compound & symmetry & method & ΔEf [eV atom⁻¹] \\
\hline
Rb7Pb4O12 & #2 & DFT (r2SCAN) & -1.23 \\